Simulation summary

[HSE06@PBE] orthorhombic tridymite (silica) (No. 20), (110) facet, 4.4 Å film: calculated band gap = 7.37 eV; vs experiment: bulk SiO2 (phase not stated): band gap = 9.0 eV (300 K)
[r²SCAN] hafnium cobalt nickel silicide (Hf6Co3NiSi6) (No. 8): density = 10.22 g/cm³, mean distance to the nearest neighbour = 2.433 Å, lattice constant a = 9.878 Å, lattice constant b = 3.806 Å, lattice constant c = 12.75 Å, β of the conventional cell = 90.30 °
[PBE] GaSe, As substituting for Se in a sheet, 5.56% As: ionization energy = 5.53 eV
[rev-vdW-DF2] Hf4CN3 (Cmmm), neutral C vacancy, 32-atom cell, from the pure elements (remark: doubtful: it includes the strain energy of another functional's geometry): defect formation energy = 2.56 eV
[PBEsol] SiSn (P63/mmc), (0001) surface, 6.9 Å film, hydrogen-capped: distance between the film's outermost nuclei other than H = 4.012 Å, shortest distance between two atoms other than H = 2.340 Å
[PBE+D3(BJ)] Hf2ZrS6 (C2/m), sheet, 1 layer: electron affinity = 5.22 eV
[AM05] InGa5Al2P6Sb2 (No. 6): energy of mixing from In3AlP3Sb and Ga3AlP3Sb in the R3m structure = 25.15 meV/atom
[PBE] L12 TiPd3(111), 6.7 Å film (remark: doubtful: it includes the strain energy of another functional's geometry): surface energy = 1.68 J/m2
[r2SCAN+D3(BJ)-ATM] normal spinel magnesium orthostannate: volume = 11.2 Å³/atom
[r2SCAN+rVV10] fcc Ir (Fm-3m), (110) surface, 12.2 Å film: density of states within about 0.2 eV of the Fermi level = 1.238 states/eV per atom
[PBEsol] MgZnO2 (P3m1): lattice constant a = 3.262 Å, lattice constant c = 10.28 Å, density = 4.268 g/cm³, mean distance to the nearest neighbour = 1.972 Å, shortest distance between two atoms = 1.961 Å
[PBE] Sc6In2CN (Fm-3m): density = 4.754 g/cm³, mean distance to the nearest neighbour = 2.439 Å, lattice constant a = 9.021 Å, mean distance from N to its 6 nearest neighbours = 2.250 Å, mean distance from C to its 6 nearest neighbours = 2.261 Å
[SCAN] LiZnP (F-43m): mean electron mass = 0.32 m_e
[SevenNet-l3i5 (machine-learned potential)] BiSbP2O8 (Pm): highest zone-centre vibration of the computed cell = 1026 cm⁻¹
[PBE] platinum palladium silicide (PtPdSi) (No. 157), V_Si⁰ (next to 6 Pd and 3 Pt), 27-atom cell: density of states within about 0.4 eV of the Fermi level = 0.360 states/eV per atom
[PBEsol] Ca4SiI2Br2 (P-42m): hole mass (harmonic mean over directions) = 0.541 m_e
[RPBE] tungsten molybdenum silicide (W2MoSi6) (No. 12): density of states within about 0.2 eV of the Fermi level = 0.083 states/eV per atom
[PET-MAD-S 1.6 (machine-learned potential)] CuPt-type InGaP2: volume = 23.0 Å³/atom
[PBE] Ti3W3Al2C4 (P-3m1), Nb substituting for Ti (3-fold site), 1 in 12: lattice constant a = 3.026 Å, lattice constant c = 18.80 Å, mean distance from the doped site to its 3 nearest neighbours = 2.142 Å, change in volume per atom = 0.263 %
[PBE] cubic aluminum antimonide(110), 10.9 Å film (remark: doubtful: it includes the strain energy of another functional's geometry): surface energy = 0.59 J/m2
[PBE] intermetallic TaW, thin film exposing the (010) face, about 9 Å thick ({110} on the underlying cubic axes), with Al for the outermost Ta: calculated band gap = 0.00 eV
[LDA] tetragonal tungsten disilicide (No. 139), V_W⁰, 27-atom cell, Si-rich: defect formation energy = 2.10 eV
[PBE] intermetallic SrPtIn2 (No. 63): energy of formation = -0.67 eV/atom
[PBE] intermetallic Be4CuCd (No. 216), Cu_Be⁰, 24-atom cell, from the pure elements (remark: doubtful): defect formation energy = -0.51 eV
[PBE] B2S2Te (No. 109), Sb_S, 1 in 12 (remark: doubtful): substitution energy = 1.90 eV
[PBE] gallium aluminum antimonide (GaAlSb2) (No. 160), (11-20) facet, 4.4 Å film: surface energy = 0.41 J/m2
[LDA] SnCSi14 (No. 111), V_Si⁰ (site 2 of 5), 32-atom cell, from the pure elements (remark: doubtful: it includes the strain energy of another functional's geometry): defect formation energy = 2.83 eV
[PBE] TiHfCN (No. 123) (remark: doubtful: it includes the strain energy of another functional's geometry): energy of formation = -1.31 eV/atom
[r²SCAN] 2H-gold, B_i⁰, 36-atom cell: density of states within about 0.4 eV of the Fermi level = 0.264 states/eV per atom
[PBE] WGeSi (Cmcm): lattice constant a = 4.656 Å, lattice constant b = 8.078 Å, lattice constant c = 4.645 Å
[SevenNet-l3i5 (machine-learned potential)] cadmium zinc oxide (CdZnO2) (No. 156): volume = 14.7 Å³/atom
[PBEsol] NbWGeSi3 (No. 38): density of states within about 0.4 eV of the Fermi level = 0.281 states/eV per atom